DFT results

| compound | symmetry | functional | C44 [GPa] | Hill-averaged Poisson ratio | longitudinal sound velocity vl (polycrystalline) [km/s] | speed of sound (shear waves, polycrystal) [km/s] | Debye temperature (elastic) [K] |
|---|---|---|---|---|---|---|---|
| CaYIr2 | P4/mmm | PET-OMat-S (machine-learned potential) | 48.87 | 0.322 | 3.735 | 1.914 | 234.8 |
| TlAlPAs | P-4m2 | PET-OMAD-S (machine-learned potential) | 36.96 | 0.308 | 4.183 | 2.202 | 251.4 |
| MgZrIrCu | F-43m | PBEsol | 72.85 | 0.357 | 4.683 | 2.207 | 293.3 |
| MgRh2AgB | P4/mmm | SevenNet-l3i5 (machine-learned potential) | 7.44 | 0.399 | 4.845 | 1.984 | 272.8 |